Calculated properties

Compound; Case; Functional; Remark; Quadrupole coupling C_Q of ⁶⁷Zn [MHz]; Field-gradient asymmetry η
a-InGaZnO₄ (cooling rate 270 K/ps); "Zn atom (neighbours O at 1.99, 2.00 and 2.17 Å; H at 1.73 Å; nearest metal Zn at 2.72 Å; 1.73 Å from the defect) at an O vacancy holding one H (charge -1; as H on metal; the missing O was bonded to 2 In and 2 Zn; nearest metals Zn at 1.8 Å, In at 2.1 Å, Zn at 2.1 Å, In at 2.4 Å and Ga at 3.3 Å)"; LAK on r²SCAN geometries; "such values missed their lab check; a learned potential made the glass; it may ionize in a larger cell; metals trap two of the electrons, and in HSE06 such forms are almost never as stable as charge +1"; 18.2; 0.64